triclinic SnAg2BaSe3Te (space group P1), (001)-plane biaxial strain: -3%, cell clamped out of plane
functional: PBEsol
strain energy: 11.23 meV atom⁻¹
average in-plane stress (tensile positive): -2.157 GPa

tetragonal NbAs (space group I41md), under +2.25% shear between [100] and [001]
functional: r²SCAN+D3(BJ)-ATM+SOC
strain energy: 2.241 meV atom⁻¹
shear stress: 1.920 GPa

trigonal K2GeF6, (0001)-plane biaxial strain: +2.4%, cell clamped out of plane
functional: MACE-MPA-0 (machine-learned potential)
strain energy: 3.075 meV atom⁻¹
average in-plane stress (tensile positive): 1.263 GPa

monoclinic Cu2GeSe3 (space group Cc), uniaxial strain ε = +1% along [100]
functional: r²SCAN
strain energy: 0.527 meV atom⁻¹
uniaxial stress (+ tensile, − compressive): 0.874 GPa

Fe3Si2 (space group R-3m), -2.25% biaxial strain in the (0001) plane, other dimensions held
functional: r²SCAN
remark: doubtful
strain energy: 20.25 meV atom⁻¹
average in-plane stress (tensile positive): -11.30 GPa

orthorhombic GaAl5P5As (space group Pmm2), under +4.5% shear between [001] and [010]
functional: GFN1-xTB (tight binding)
strain energy: 6.364 meV atom⁻¹
shear stress: 2.109 GPa

tetragonal U3Si, +2.4% equibiaxial strain in (100)
functional: HISS
strain energy: 23.09 meV atom⁻¹
average in-plane stress (tensile positive): 7.615 GPa

trigonal TlSrO6I (space group P312), uniaxial strain ε = -2% along [1-100]
functional: PBEsol
strain energy: 1.892 meV atom⁻¹
uniaxial stress (+ tensile, − compressive): -1.932 GPa

tetragonal CuNi2Ru3 (space group P4mm), -0.75% equibiaxial strain in (001)
functional: PET-OMAD-S (machine-learned potential)
strain energy: 1.261 meV atom⁻¹
average in-plane stress (tensile positive): -2.217 GPa

Nb4Mn3Fe (space group Pmmm), +1.6% biaxial strain in the (010) plane, other dimensions held
functional: PET-OMat-S (machine-learned potential)
strain energy: 9.523 meV atom⁻¹
average in-plane stress (tensile positive): 6.407 GPa

cubic Ga4Co4Fe4NbTa3 (space group P-43m), +1.5% equibiaxial strain in (111)
functional: PBEsol
remark: doubtful
strain energy: 7.199 meV atom⁻¹

YCoNi3Sn6 (space group Cm), -3% biaxial strain in the (001) plane
functional: MACE-MPA-0 (machine-learned potential)
strain energy: 14.48 meV atom⁻¹
average in-plane stress (tensile positive): -3.968 GPa